DFT results

## amorphous In-Zn mixed oxide with a molar In-to-Zn ratio of 1:2, melt-quench model no. 2, without defects
r2SCAN ΔSCF results
remark: such values missed their lab check; a learned potential made the glass
change in the mean binding-energy difference O 1s less In 3d (relative to crystalline In2O3): 0.04 eV
change in the mean binding-energy difference O 1s less Zn 2p (relative to crystalline ZnO): -0.48 eV

## gas-phase reaction VCp2 + HF → VCpF + CpH
transition-state theory on ωB97M-V//PBE0-D3(BJ) results
remark: not checked against measurements; the saddle lies below the separated products; the barrier from the reactants' complex may be much higher
log10 of the rate per molecule in s⁻¹ under 100 Pa of the co-reactant (200 °C): -3.0
log10 of the rate per molecule in s⁻¹ under 100 Pa of the co-reactant (300 °C): -1.7
log10 of the rate per molecule in s⁻¹ under 100 Pa of the co-reactant (400 °C): -0.8

## a-In–Ga–Zn–O with cation ratio In:Ga:Zn = 1:2:1, In atom (bonded to 5 O; to 6 O without the defect; 2.40 Å from the defect) at an O vacancy holding one H (charge -1; as H on metal; the missing O was bonded to 3 In and 1 Ga; nearest metals Ga at 2.3 Å, In at 2.3 Å, In at 2.4 Å, In at 2.5 Å and Zn at 3.1 Å)
HSE06 on r2SCAN geometries results
remark: such values missed their lab check, which had only other elements; a learned potential made the glass; it may ionize in a larger cell; metals trap two of the electrons, and in HSE06 such forms are almost never as stable as charge +1; includes a lasting rearrangement of the glass
quadrupole coupling C_Q of ¹¹⁵In: 311 MHz

## Mo2N (space group I41/amd), chlorine atoms randomly occupying nitrogen lattice sites, N-site fraction 9%, overall site fraction 3.1/100, no phonons, direction-averaged
r2SCAN + Kubo-Greenwood on PBEsol geometries results
remark: not checked against measurements; the perfect host distorts too; even the perfect host changes shape in PBEsol, so it may not keep this structure; not fully relaxed
residual resistivity: 96.6 μΩ cm
residual resistivity per defect concentration: 31 μΩ cm per % of sites

## HfI4 on the clean Ta-terminated (0001) surface of θ-TaN, non-dissociative adsorption, θ = 1.12 nm⁻²
rev-vdW-DF2 results
remark: partly dissociated, with a bond stretched by over 18%; the surface is metastable, as it has a lower form
shortest bond from adsorbate Hf to surface Ta: 2.78 Å

## bond scission of adsorbed CH3NCH that gives CH3N* and CH* on the Si-terminated (110) surface of Mo3Si
RPBE//rev-vdW-DF2 results
activation barrier from the adsorbed reactant: 0.94 eV

## clean InN(10-10), reaction Be (adatom) + In (top layer) → Be (top layer) + In (adatom) (an adatom's exchange into the top layer), 1.61 nm² cell
HSE06-D3(BJ)//r2SCAN+rVV10 results
remark: not checked against measurements; a carrier lies partly on the slab's underside
reverse barrier: 2.34 eV

## a shorted capacitor of wurtzite Al0.75Sc0.25N (0001) between B-ended TiB2(0001) electrodes, 8 cation planes thick, ordered alloy with zigzag chains of the rarer cation, AlB2-type TiB2 strained to fit the film, abrupt single-domain model
LDA on r2SCAN+rVV10 geometries results
remark: the same calculation in r2SCAN+rVV10 missed its lab check; the electrode is strained by up to 6.8%; includes any change in the interface's bonding
change in the electron barrier on polarization switching (pointing away from the electrode minus toward it): -1.20 eV

## Mo(111) with adsorbed MoO3
detailed balance with unit sticking on rev-vdW-DF2 results
remark: this method missed its lab check on binding energies
log10 of the desorption rate constant in s⁻¹ (200 °C): -63.4
log10 of the desorption rate constant in s⁻¹ (300 °C): -49.2
log10 of the desorption rate constant in s⁻¹ (400 °C): -39.2

## [MoO2F2(OH)]− in water, distorted trigonal bipyramidal, singlet
B3LYP-D4/C-PCM with no outer waters results
shortest bond length from Mo to F: 1.954 Å
longest bond length from Mo to F: 1.965 Å
bond length from Mo to oxo: 1.707 Å
bond length from Mo to hydroxide: 1.936 Å

## hydroxylated monoclinic HfO2(-111), with 2.3 terminal OH and 2.3 bridging OH per nm², reacted BuPO3H2 (split into C4H10O3P (on Hf) and H (on O)), coverage 0.76 per nm²
r2SCAN on r2SCAN+rVV10 geometries results
remark: other products may be lower
shift of the vacuum level by the adsorbate (relative to the adsorbate-free surface): -0.53 eV

## reactant complex for gas-phase abstraction from IrCl3 by SiH3 to give IrCl2 and SiH3Cl, 2S + 1 = 4
PW6B95-D3(BJ)//ωB97X-D3(BJ) results
remark: not checked against measurements; strong spin-orbit coupling is left out
enthalpy at 298 K relative to the separated reactants: -207.6 kJ/mol